DFT-HSE06 predicts that a (100)-oriented TiSiC2 surface [P-4m2] (11.1 Å film) has an electron affinity of 3.69 eV.
r2SCAN+SOC gives a (100)-oriented YPt5Al2 surface [I4/mmm] (10.2 Å film) a work function of 4.54 eV.
DFT (LDA) gives a (110)-oriented CaAuBi surface [F-43m] (14.5 Å film) a work function of 3.37 eV.
DFT-r2SCAN predicts that substitutional Hg in indium [I4/mmm] (1 in 32) has a mean distance from the doped site to its 12 nearest neighbours of 3.324 Å and a change in volume per atom of -0.198 %.
DFT-r2SCAN gives neutral Mg on the Pd site in Mg5Pd [P31m] (72-atom cell, Mg-rich) a defect formation energy of 0.04 eV.
DFT-r2SCAN predicts that In replacing Zr in ZrGe2N4 [Cc] (16.7% In) has a net spin moment of the cell of 1 μB and a largest spin moment on one atom of 0.550 μB.
DFT (LDA) gives the (001) surface of Nb3Ru [Cmcm] (9.0 Å film) (remark: doubtful: it includes the strain energy of another functional's geometry) a surface energy of 2.86 J/m2.
DFT-PBEsol gives Na2TeF6 [P312] an energy of formation of -2.42 eV/atom.
DFT-r2SCAN predicts that a (010)-oriented V5Mn6Ge surface [Cmmm] (6.0 Å film) (remark: doubtful) has a net moment of 0.52 μB/atom.
DFT-r2SCAN predicts that a (110)-oriented Sc3Ru2Cu surface [P4/mmm] (4.5 Å film) has a work function of 3.87 eV.
DFT-PBEsol predicts that Ag2GaGeTe4 [I-4] has a density of states within about 0.4 eV of the Fermi level of 0.313 states/eV per atom.
OFR2 predicts that Mg4La2PtPd [Amm2] has a density of states within about 0.4 eV of the Fermi level of 0.581 states/eV per atom.